Computed values

* Ta3Mo4 in No. 139, same cell size and shape as Ta3V4: r2SCAN mean distance to the nearest neighbour 2.692 Å, mean distance from the Mo site to its first shell of neighbours 2.822 Å
* Ge3C4 in No. 12: AM05 (remark: doubtful: it includes the strain energy of another functional's geometry) energy of formation 0.61 eV/atom
* AlBP2 in R3m, on the lattice of AlBAs2: HSE06 calculated band gap 1.87 eV
* MgHg4S2Se3 in R3m, -2.25% biaxial strain in the (0001) plane, other dimensions held: PBEsol energy relative to the unstrained cell 11.08 meV/atom, mean in-plane stress, positive in tension -2.999 GPa
* Ta2TiNb3C6 in No. 156: r2SCAN density of states within about 0.4 eV of the Fermi level 0.414 states/eV per atom
* HfNb3Pt4Si4 in Pm: PET-OMat-S (machine-learned potential) shear modulus (Hill average) 88.90 GPa, Young's modulus (Hill average) 233.5 GPa, Poisson's ratio (Hill average) 0.313, longitudinal speed of sound in a polycrystal 5.225 km/s, transverse speed of sound in a polycrystal 2.724 km/s, elastic Debye temperature 363.2 K
* SnBiTe3 in No. 148: HSE06+D3 calculated smallest direct gap 0.664 eV
* Ta3RhFe2Al3 in No. 189: MACE-MPA-0 (machine-learned potential) energy of formation -0.39 eV/atom
* chromium selenide bromide in No. 12, same cell size and shape as CrTeBr: LDA largest spin moment on one atom 3.476 μB
* ScSiGeTaO8 in No. 119, +2.4% biaxial strain in (001), no Poisson relaxation: PBEsol (remark: doubtful) mean electron mass 2.07 m_e
* CH2ClI in No. 33, biaxial ε∥ = -1%, (001) plane: LDA hole mass (harmonic mean over directions) 2.558 m_e
* YIrGe2 in No. 63, pressure: 9 GPa: r²SCAN+SOC density of states within about 0.2 eV of the Fermi level 0.374 states/eV per atom
* cubic perovskite SrNbO3, biaxial ε∥ = -1%, (001) plane: optB88-vdW density of states within about 0.2 eV of the Fermi level 0.241 states/eV per atom
* PbMn2F6 in No. 162, alternating spin-up and spin-down (0001) planes: PBEsol volume 15.3 Å³/atom
* Co3AuNi4 in No. 8: PET-OMat-S (machine-learned potential) (remark: without LO-TO splitting) top optical phonon 282 cm-1
* Mg2Pt9Ru in No. 123: MS-B86bl volume 14.8 Å³/atom